{"compound": "Hf3TiO8", "space_group": "Cmmm", "method": "PBEsol", "remark": "without LO-TO splitting", "ω_max(Γ) [cm⁻¹]": 702}